Simulation summary

crystal & system & method & remark & result \\
\hline
an isolated pair of neutral Cs and Bi atoms & lowest electronic state found, relative to the separate atoms & scalar-relativistic r²SCAN & not checked against measurements; lacks spin-orbit coupling, which matters here & pair interaction energy at an interatomic distance of 2 Å 10.46 eV; pair interaction energy at an interatomic distance of 2.2 Å 4.920 eV; pair interaction energy at an interatomic distance of 2.4 Å 2.211 eV; pair interaction energy at an interatomic distance of 2.6 Å 0.955 eV; pair interaction energy at an interatomic distance of 2.8 Å -0.091 eV; pair interaction energy at an interatomic distance of 3 Å -0.645 eV \\
amorphous InGaZnO4 with 6.9 OH groups/nm² & N atom (bonded to 2 C and Zr; accepting an H bond from O; one of 3 alike) of intact adsorbed Zr(NMe2)4, adsorbate coverage of 0.86 per nm² & PBEsol ΔSCF on r²SCAN+rVV10 geometries & not checked against measurements; one small patch, and a learned potential made the glass; the surface is metastable, as it has a lower form; at best metastable, as a reacted form is lower & N 1s core-electron binding energy shift (ΔCEBE) from N attached to 2 C and one Zr in gaseous Zr(N(CH3)2)4 -0.24 eV \\
hydroxylated α-Al2O3(0001), with 15.3 bridging OH per nm² & C atom (in C9H24HfN3; bonded to 2 H, N and C; one of 3 alike) of the adsorbed product of the step O-H* + Hf(NEtMe)4 → O-Hf(NEtMe)3* + HNEtMe, coverage 0.73 per nm² & PBEsol ΔSCF on r²SCAN+rVV10 geometries & not checked against measurements; the product may have lower forms & C 1s BE shift from C with 2 H, N and C as bonded neighbors in TEMAH vapor -1.54 eV \\
twin boundary on (210) in the C54 phase of TiSi2 & taking a as the shortest and c as the longest cell axis & r2SCAN meta-GGA & not checked against measurements & interfacial work of separation 2.60 J/m² \\
gas-phase reaction Cu(OEt) → CuH + MeCHO & - & ωB97M(2)//PBE0-D3(BJ) & not checked against measurements & Δ‡H at 298 K (one step) 100.4 kJ/mol \\
unsupported 5-cation-layer HfO2 (101) slab cleaved from the tetragonal P42/nmc phase & indices for (a, b, c) = (3.6, 3.6, 5.2) Å, 1 NH3(ads) per 45 Å² on each side & r²SCAN+rVV10 & not checked against measurements; it may have no barrier to the lower form; only metastable & layer-averaged bond length for cation layer 1 (layer 1 outermost, both faces averaged) 2.124 Å; layer-averaged bond length for cation layer 2 (layer 1 outermost, both faces averaged) 2.134 Å; layer-averaged bond length for cation layer 3 (layer 1 outermost, both faces averaged) 2.143 Å \\
near-interface Ge dangling bond backed by three O, GeO2 on Ge(001) & 3.7 Å into the amorphous GeO2 from interface 2, total charge 0, reaction: Ge-H + H′2 → Ge-H′ + HH′ & HISS & one path at one site in one model; the products have a lower arrangement; not checked against measurements & activation energy of the reverse reaction 3.13 eV; ΔE_rxn 0.29 eV \\
gaseous SiF4(NMe3) & name: tetrafluoro(trimethylamine)silicon & ωB97X-D3(BJ) & - & widest F–Si–N angle 180 deg \\
TiO2(101) (anatase, clean surface) & ordered monolayer of the thiol C12H23F3S (R-SH → RS* + H*, R = 12,12,12-trifluorododecyl, H* on a surface anion), grafting density 2.58 molecules/nm², 1 per simulation cell & optB88-vdW on rev-vdW-DF2 geometries & this kind of calculation missed its lab check; such changes were mostly too negative; protons moved, so the layer isn't quite the equation's product & coating-induced vacuum level shift without band bending -0.65 eV \\
Ruddlesden-Popper Sr4Ti3O10 & (001) film at -1% biaxial strain, space group Cmce, the ideal Ruddlesden-Popper cell's axes a ≤ b & DFT (PBEsol) & not checked against measurements & unit-cell edge length a 3.848 Å; b 3.848 Å; c-axis lattice constant 28.226 Å; V per formula unit 208.94 Å3; average cation–anion–cation bond angle between linked octahedra 174.5 deg \\
aqueous cleavage of the Si-O bond of Si(OSi(OH)3)F2-OSi(OH)3 (a cluster model of SiO2) by HF & 3 additional explicit water molecules, 1 M etchant, associative mechanism & ωB97M-V/SMD//B3LYP-D4 & this method missed its lab check & activation free energy at 25 °C (largest rise from the reactants or any earlier minimum) 36.1 kJ/mol; log10 of the reaction rate per bond in 1/s from the Eyring equation at 25 °C with 1 M etchant 6.5; dilute-limit log k at 25 °C (k = second-order Eyring rate constant per bond in M⁻¹ s⁻¹) 6.5 \\
rock salt AlN with Be on 4.17% of the cation sites and O on 4.17% of the anion sites & stress-free, one quasi-random Al46Be2N46O2 cell & DFT (PBEsol) & the same calculation in r2SCAN+rVV10 missed its lab check & relative energy (wurtzite phase = 0) 218.0 meV per formula unit \\